formula  system  functional  distance between Ti and Ge [Å]  shortest centre–ligand Ti–Cl bond distance [Å]  longest Ti–Cl distance from the central atom to a ligand [Å]  minimum bond angle θ(Cl–Ti–Cl) [deg]  largest ∠Cl–Ti–Cl [deg]  minimum bond angle θ(Cl–Ti–Ge) [deg]
gaseous Ti(GeH3)Cl3⁻  doublet, anion of: trichloro(germyl)titanium  ωB97X-D3(BJ)  2.598  2.263  2.281  108  120  101